DFT results

With r2SCAN+rVV10, we obtain for wurtzite Al0.67Sc0.33N doped with 16.7% La on the cation sites ((0001)-oriented film at +1% biaxial strain, single Al24Sc16La8N48 special quasirandom structure) an effective CN of N of 3.4 and an average bond distance of N to its bonded neighbors of 1.998 Å.
Calculations on non-polar orthorhombic (Pbcn) HfO2 with Nb on 12.5% of the cation sites and N on 6.25% of the anion sites (stress-free, one quasi-random Hf28Nb4O60N4 cell) with r2SCAN+rVV10 yield an effective CN of N of 2.4 and an average bond distance of N to its bonded neighbors of 1.971 Å.
Calculations on wurtzite Al0.75Sc0.25N doped with 4.17% In on the cation sites (stress-free, Al34Sc12In2N48 SQS supercell, one configuration) with r2SCAN+rVV10 yield an effective CN of N of 3.8 and an average bond distance of N to its bonded neighbors of 1.937 Å.
With r2SCAN+rVV10, we obtain for Be/Zr co-substituted wurtzite AlN with cation-site fractions of 8.33% Be and 8.33% Zr (stress-free, Al40Be4Zr4N48 SQS supercell, one configuration) an effective CN of N of 3.9 and an average bond distance of N to its bonded neighbors of 1.898 Å.
With r2SCAN+rVV10, we obtain for (Zn, V)-codoped AlN in the rocksalt structure (16.7% and 8.33% of cation sites, respectively) (stress-free, Al36Zn8V4N48 SQS supercell, one configuration) an effective CN of N of 5.6 and an average bond distance of N to its bonded neighbors of 2.031 Å.
With r2SCAN+rVV10, we obtain for Sr/Ti co-substituted wurtzite AlN with cation-site fractions of 25% Sr and 25% Ti (stress-free, Al24Sr12Ti12N48 SQS supercell, one configuration) an effective CN of N of 3.0 and an average bond distance of N to its bonded neighbors of 1.919 Å.
Calculations on zinc blende AlN with Zn on 8.33% of the cation sites and Ti on 8.33% of the cation sites (stress-free, one quasi-random Al40Zn4Ti4N48 cell) with r2SCAN+rVV10 yield an effective CN of N of 3.9 and an average bond distance of N to its bonded neighbors of 1.901 Å.
Calculations on wurtzite Al0.75Sc0.25N doped with 16.7% La on the cation sites ((0001)-oriented film at -2% biaxial strain, single Al28Sc12La8N48 special quasirandom structure) with r2SCAN+rVV10 yield an effective CN of N of 3.4 and an average bond distance of N to its bonded neighbors of 1.957 Å.
With r2SCAN+rVV10, we obtain for polar orthorhombic (Pca21) HfO2 with V on 3.12% of the cation sites and N on 1.56% of the anion sites (stress-free, Hf31VO63N SQS supercell, one configuration) an effective CN of N of 1.0 and an average bond distance of N to its bonded neighbors of 1.644 Å.
Calculations on boron-doped Ga0.75Sc0.25N, hexagonal BN-like polymorph with planarity enforced, 16.7% cation-site doping (stress-free, Ga28Sc12B8N48 SQS supercell, one configuration) with r2SCAN+rVV10 yield an effective CN of N of 2.5 and an average bond distance of N to its bonded neighbors of 1.751 Å.
With r2SCAN+rVV10, we obtain for calcium and silicon co-doped zinc blende AlN, 4.17 at.% Ca and 4.17 at.% Si on the cation sublattice (stress-free, Al44Ca2Si2N48 SQS supercell, one configuration) an effective CN of N of 3.9 and an average bond distance of N to its bonded neighbors of 1.888 Å.
Calculations on Mg/Hf co-substituted wurtzite AlN with cation-site fractions of 8.33% Mg and 8.33% Hf (stress-free, Al40Mg4Hf4N48 SQS supercell, one configuration) with r2SCAN+rVV10 yield an effective CN of N of 3.9 and an average bond distance of N to its bonded neighbors of 1.914 Å.
Calculations on Mg/Zr co-substituted wurtzite GaN with cation-site fractions of 16.7% Mg and 16.7% Zr ((0001)-oriented film at 0% biaxial strain, single Ga32Mg8Zr8N48 special quasirandom structure) with r2SCAN+rVV10 yield an effective CN of N of 3.9 and an average bond distance of N to its bonded neighbors of 1.988 Å.
With r2SCAN+rVV10, we obtain for wurtzite Ga0.75Sc0.25N doped with 12.5% Gd on the cation sites (stress-free, Ga30Sc12Gd6N48 SQS supercell, one configuration) an effective CN of N of 3.7 and an average bond distance of N to its bonded neighbors of 2.009 Å.
Calculations on Be/Si co-substituted wurtzite GaN with cation-site fractions of 16.7% Be and 16.7% Si (stress-free, Ga32Be8Si8N48 SQS supercell, one configuration) with r2SCAN+rVV10 yield an effective CN of N of 3.7 and an average bond distance of N to its bonded neighbors of 1.863 Å.
With r2SCAN+rVV10, we obtain for silicon-doped rocksalt Al0.67Sc0.33N, dopant site fraction 6.25%, compensating cation-vacancy site fraction 2.08% (stress-free, Al28Sc16Si3N48 SQS supercell, one configuration) an effective CN of N of 5.5 and an average bond distance of N to its bonded neighbors of 2.077 Å.
With r2SCAN+rVV10, we obtain for Ca/Ti co-substituted wurtzite GaN with cation-site fractions of 25% Ca and 25% Ti (stress-free, Ga24Ca12Ti12N48 SQS supercell, one configuration) an effective CN of N of 3.3 and an average bond distance of N to its bonded neighbors of 1.965 Å.
Calculations on Be/Zr co-substituted wurtzite GaN with cation-site fractions of 8.33% Be and 8.33% Zr (stress-free, Ga40Be4Zr4N48 SQS supercell, one configuration) with r2SCAN+rVV10 yield an effective CN of N of 3.9 and an average bond distance of N to its bonded neighbors of 1.943 Å.
Calculations on wurtzite Al0.83Sc0.17N doped with 4.17% La on the cation sites (stress-free, Al38Sc8La2N48 SQS supercell, one configuration) with r2SCAN+rVV10 yield an effective CN of N of 3.7 and an average bond distance of N to its bonded neighbors of 1.925 Å.
With r2SCAN+rVV10, we obtain for calcium and niobium co-doped GaN, hexagonal BN-like polymorph with planarity enforced, 4.17% and 2.08% of cation sites respectively (stress-free, Ga45Ca2NbN48 SQS supercell, one configuration) an effective CN of N of 3.6 and an average bond distance of N to its bonded neighbors of 1.955 Å.
Calculations on rock salt GaN with Mg on 4.17% of the cation sites and Nb on 2.08% of the cation sites (stress-free, one quasi-random Ga45Mg2NbN48 cell) with r2SCAN+rVV10 yield an effective CN of N of 5.9 and an average bond distance of N to its bonded neighbors of 2.108 Å.
Calculations on magnesium and zirconium co-doped AlN, hexagonal BN-like polymorph with planarity enforced, 8.33% and 8.33% of cation sites respectively (stress-free, Al40Mg4Zr4N48 SQS supercell, one configuration) with r2SCAN+rVV10 yield an effective CN of N of 4.5 and an average bond distance of N to its bonded neighbors of 1.971 Å.
With r2SCAN+rVV10, we obtain for silicon-doped rocksalt Al0.75Sc0.25N, dopant site fraction 12.5%, compensating cation-vacancy site fraction 4.17% (stress-free, Al28Sc12Si6N48 SQS supercell, one configuration) an effective CN of N of 5.3 and an average bond distance of N to its bonded neighbors of 2.039 Å.
Calculations on layered hexagonal (held flat) Al0.75Sc0.25N with Ga on 8.33% of the cation sites (clamped to the wurtzite phase's (0001) plane at -3% biaxial strain, one quasi-random Al32Sc12Ga4N48 cell) with r2SCAN+rVV10 yield an effective CN of N of 3.0 and an average bond distance of N to its bonded neighbors of 1.805 Å.